Calculated properties

Ca3LiP2H [Pnma] | r²SCAN | theoretical minimum direct band gap 2.09 eV
AuPdF5 [P-1] | r2SCAN shifted to the HSE06 gap | theoretical energy difference ΔE (absorption onset minus band gap) 0.28 eV | direct absorption onset at α = 10 μm⁻¹ 2.39 eV | linear absorption coefficient (direct transitions, 589 nm) 0.28 per μm | ideal solar cell efficiency for a 0.5 μm thick absorber with direct absorption only 17.2 %
SnAg2CaS4 [I-42m] | r2SCAN+rVV10 | valence-band hole effective mass within the ab plane 1.1 m_0 | c-axis hole effective mass 0.82 m_0
NaY(CO3)F2 [Pnma] | r²SCAN | modulus of elasticity in shear 30.0 GPa | Young's modulus of elasticity 79.6 GPa | transverse contraction ratio 0.33 | D_calc 3.47 g/cc | bulk modulus of elasticity 73.5 GPa | universal anisotropy index A^U 5.7